Formula	Symmetry	Functional	ΔH_f [eV/atom]
YSc2GaN4	I4/mmm	PET-OMAD-S (machine-learned potential)	-1.45